First-principles data

When a neutral vacancy on the Sb sublattice in Li<sub>2</sub>O<sub>6</sub>SbTa (space group R3, No. 146) (relative to the pure elements, supercell of 40 atoms) is calculated with PW91 (remark: doubtful: it includes the strain energy of another functional's geometry), the defect formation energy is 11.18 eV.
We ran DFT-PBEsol on a neutral vacancy on the O sublattice in B3 zinc oxide (32-atom host supercell, O-rich regime) and found that its defect formation energy is 3.79 eV.